First-principles data

According to hybrid DFT (HSE06), V_Ga near the SiO₂/GaN(11̄00) interface (in GaN, 4.3 Å from interface 2, bonded to 4 N atoms) (remark: one site in one model; this method missed its lab check) has a U_eff = E(q+1) + E(q−1) − 2E(q) at q = -1 of 0.51 eV and a U_eff = E(q+1) + E(q−1) − 2E(q) at q = -2 of 0.54 eV.
According to DFT (r2SCAN), N on O's site near the interface of amorphous Al2O3 on amorphous In3GaZn2O8 (0.1 Å into the amorphous In3GaZn2O8 from interface 1, at a site bonded to 1 Al + 1 Ga + 1 In) (remark: one site in one model; not converged with the cell's size; the same calculation in HSE06 missed its lab check) has a U_eff = E(q+1) + E(q−1) − 2E(q) at q = 0 of 0.25 eV.
According to HISS, a Si vacancy near the SiO₂/4H-SiC(112̄0) interface (0.7 Å into 4H-SiC from interface 1, site bonded to 3 C + 1 O) (remark: one site in one model; the defect moves or rebonds away from this site; includes a wider rearrangement of the stack; its rebonding leaves an atom further out short of a bond; the same calculation in HSE06 missed its lab check) has a U_eff = E(q+1) + E(q−1) − 2E(q) at q = 0 of -0.50 eV, a U_eff = E(q+1) + E(q−1) − 2E(q) at q = -1 of 0.51 eV and a U_eff = E(q+1) + E(q−1) − 2E(q) at q = -2 of -0.07 eV.
According to hybrid DFT (HSE06), interstitial O near the interface of amorphous HfO2 on amorphous InGa3Zn2O8 (0.1 Å into the amorphous HfO2 from interface 2, bonded to 1 Hf + 2 O at charge +2, bonded to 2 Hf + 1 In at charge -2) (remark: one site in one model; not converged with the cell's size; this method missed its lab check) has a U_eff = E(q+1) + E(q−1) − 2E(q) at q = -1 of -0.82 eV.
According to hybrid DFT (HSE06), oxygen vacancy (V_O) close to the interface between amorphous ZrO₂ and amorphous SiO₂ (a-ZrO₂ side, 0.6 Å from interface 2, local coordination 1 Si + 2 Zr) (remark: one site in one model; includes a wider rearrangement of the stack; not converged with the cell's size; this method missed its lab check) has a U_eff = E(q+1) + E(q−1) − 2E(q) at q = -1 of 0.19 eV.
According to hybrid DFT (HSE06), N on Si's site near the interface of pseudomorphic Si0.75Ge0.25 on Si(001) (3.7 Å into the Si from interface 1, at a site bonded to 4 Si) (remark: one site in one model; this method missed its lab check) has a U_eff = E(q+1) + E(q−1) − 2E(q) at q = 0 of 0.45 eV.
At the hybrid DFT (HSE06) level, interstitial In near the interface of amorphous Al2O3 on amorphous InGaZn4O7 (4.6 Å into the amorphous Al2O3 from interface 1, bonded to 5 O at charge +3, bonded to 1 Al + 3 O at charge +1) (remark: one site in one model; includes a wider rearrangement of the stack; not converged with the cell's size; this method missed its lab check) shows a U_eff = E(q+1) + E(q−1) − 2E(q) at q = +2 of -1.43 eV.
According to DFT (r2SCAN), interstitial hydrogen near the interface between SiO₂ and Si(111) (distance to interface 2 = 0.8 Å, in a-SiO₂, CN(O) = 1 at q = +1, CN(Si) = 1 at q = -1) (remark: one site in one model; its rebonding leaves an atom further out short of a bond; the same calculation in HSE06 missed its lab check) has a U_eff = E(q+1) + E(q−1) − 2E(q) at q = 0 of 0.15 eV.
According to HSE06 (relaxed in HSE06), self-trapped holes (a peroxide at charge +2) in amorphous In-Ga-Zn oxide (In:Ga:Zn = 2:3:1) (on atoms within a few Å of an O site at the top of the valence band, originally bonded to Ga at 1.90 Å, Zn at 1.96 Å, In at 2.09 Å) (remark: a learned potential made the glass; not checked against measurements, and a related check on crystals missed; one site in one model) has a correlation energy U of -1.01 eV.
At the TASK level, V_Al near the interface of coherently strained Al₀.₂₅Ga₀.₇₅N on GaN(0001) (in Al₀.₂₅Ga₀.₇₅N, 1.0 Å from interface 2 (GaN (0001̄), N face, against Al₀.₂₅Ga₀.₇₅N), 4 N neighbours) (remark: one site in one model; the defect moves or rebonds away from this site; a broken-symmetry spin state; the same calculation in HSE06 missed its lab check) shows a U_eff = E(q+1) + E(q−1) − 2E(q) at q = +2 of -0.99 eV and a U_eff = E(q+1) + E(q−1) − 2E(q) at q = +1 of 0.36 eV.
According to HISS, interstitial H near the interface of amorphous Al2O3 on SnO(001) (0.0 Å into the SnO from interface 1, bonded to 1 O at charge +1, bonded to 1 Sn at charge -1) (remark: one site in one model; includes a wider rearrangement of the stack; the H stays a proton, with its electrons on the stack's own atoms; its depth differs with its charge; the same calculation in HSE06 missed its lab check) has a U_eff = E(q+1) + E(q−1) − 2E(q) at q = 0 of -2.56 eV.
According to TASK, missing N atom near the interface of an Al₂SiO₅ film on GaN(0001) (depth 1.5 Å in GaN, interface 1 = Ga-polar (0001) GaN meeting Al₂SiO₅, 4 Ga nearest neighbours) (remark: one site in one model; the defect moves or rebonds away from this site; includes a wider rearrangement of the stack; not converged with the cell's size; the same calculation in HSE06 missed its lab check) has a U_eff = E(q+1) + E(q−1) − 2E(q) at q = +2 of -0.13 eV and a U_eff = E(q+1) + E(q−1) − 2E(q) at q = +1 of 0.82 eV.
According to hybrid DFT (HSE06), interstitial hydrogen near the interface of SiO₂ with Si₀.₅Ge₀.₅(001) pseudomorphically strained to Si (site in a-SiO₂ at 0.4 Å from interface no. 2, coordinated by 1 Si in the +1 state and by 1 Si in the -1 state) (remark: one site in one model; includes a wider rearrangement of the stack; its rebonding leaves an atom further out short of a bond; its depth differs with its charge; this method missed its lab check) has a U_eff = E(q+1) + E(q−1) − 2E(q) at q = 0 of 0.12 eV.
According to hybrid DFT (HSE06), an As vacancy near the Al₂O₃/GaAs(001) interface with As termination (3.6 Å into the GaAs from interface 1, the upper As-terminated (001) face of GaAs against Al2O3, at a site bonded to 4 Ga) (remark: one site in one model; includes a wider rearrangement of the stack; the defect moves or rebonds away from this site; this method missed its lab check) has a U_eff = E(q+1) + E(q−1) − 2E(q) at q = +2 of -0.75 eV and a U_eff = E(q+1) + E(q−1) − 2E(q) at q = +1 of 1.26 eV.
At the hybrid DFT (HSE06) level, the oxygen vacancy near the interface between HfO₂ and In-terminated InP(001) (2.1 Å into the amorphous HfO2 from interface 1, the upper cation-terminated (001) face of InP against HfO2, at a site bonded to 3 Hf) (remark: one site in one model; includes a wider rearrangement of the stack; the carrier is trapped on other atoms nearby; not converged with the cell's size; a lower structure may be missing; this method missed its lab check) shows a U_eff = E(q+1) + E(q−1) − 2E(q) at q = +1 of -3.47 eV.
At the hybrid DFT (HSE06) level, N on O's site near the interface of amorphous Al2O3 on amorphous InGa3Zn2O8 (6.3 Å into the amorphous InGa3Zn2O8 from interface 1, at a site bonded to 1 Ga + 2 In + 1 Zn) (remark: one site in one model; includes a wider rearrangement of the stack; not converged with the cell's size; its depth differs with its charge; this method missed its lab check) shows a U_eff = E(q+1) + E(q−1) − 2E(q) at q = +1 of 0.20 eV.